1. monoclinic CHf<sub>3</sub>N<sub>2</sub> (C2/m): AM05 average DOS within approximately ±0.4 eV of the Fermi level 0.258 states/eV per atom
2. ZrCrNbN3 (Imm2): DFT (PBEsol) average DOS within approximately ±0.2 eV of the Fermi level 0.455 states/eV per atom, near-E<sub>F</sub> spin polarization 6.46 %, largest local spin magnetic moment μ<sub>spin</sub> 2.283 μB